| formula | symmetry | case | method | remark | result |
|---|---|---|---|---|---|
| YPd5Al2 | I4/mmm | at 10 GPa | BEEF-vdW | - | density of states within about 0.2 eV of the Fermi energy 0.275 states/eV per atom |
| C3H7NO2Se | P212121 | - | MACE-MPA-0+D3(BJ) (machine-learned potential) | without LO-TO splitting | maximum zone-center phonon frequency (no LO-TO splitting) 3163 1/cm |
| Nb4Mo8IrRh3 | #8 | (001) biaxial strain, ε = -3% | r²SCAN | - | maximum distance from Mo to its first-shell neighbors 3.232 angstrom; out-of-plane strain ε⊥ for the (001) orientation 2.193 % |
| Lu2S2Te | #71 | at the lattice parameters of In2S2Te | PBEsol | - | calculated minimum direct band gap 1.562 eV |
| epsilon-titanium(II) oxide | - | (0001) biaxial strain, ε = -1.5% | HSE03 | - | calculated band gap Eg 0.00 eV |
| PtI2Br | #15 | (001) biaxial strain, ε = -1% | HSE06 | - | volume 35.2 Å^3/atom |
| MnCoC2 | #38 | at a pressure of 6 GPa | PBEsol+SOC | - | density of states within about 0.4 eV of the Fermi energy 0.499 states/eV per atom |
| CBr3F3Ge | C2/m | - | ωB97X | - | calculated band gap Eg 9.82 eV |
| Na2LiAg3C6 | #155 | - | HSE06 | - | E_f 0.38 eV per atom |
| BeCdGeO4 | #82 | - | PBEsol | - | bulk modulus 102 GPa |
| FeNi2Se4 | #12 | ferromagnetic alignment | BLYP | - | density of states within about 0.4 eV of the Fermi energy 0.780 states/eV per atom; near-EF spin polarization -19.16 %; maximum site-projected spin moment 0.947 Bohr magnetons |
| PdSiSe3 | #12 | +2% uniaxial strain parallel to [100] | r2SCAN+rVV10 | - | volume 24.2 Å^3/atom |
| Mg3Zn3Se4Te2 | P3m1 | - | PET-OMAD-S (machine-learned potential) | - | VRH shear modulus G 16.59 GPa; Young's modulus (Voigt–Reuss–Hill average) 44.67 GPa; second-order elastic constant C11 77.15 GPa; second-order elastic constant C12 36.80 GPa; second-order elastic constant C13 31.32 GPa; second-order elastic constant C33 81.47 GPa |
| Sb2RuFeO6 | #8 | - | r²SCAN | - | lattice parameter along the a axis 5.805 angstrom; b lattice parameter 5.684 angstrom; cell length c 8.105 angstrom; density ρ 6.168 g/cm³; mean NN distance 1.986 angstrom; β angle of the conventional unit cell 91.78 deg |
| ZrTaNb6 | #38 | - | OFR2 | - | volume 18.2 Å^3/atom |
| Ba2IrCuIn4 | #38 | - | SOGGA | - | density of states within about 0.2 eV of the Fermi energy 0.550 states/eV per atom |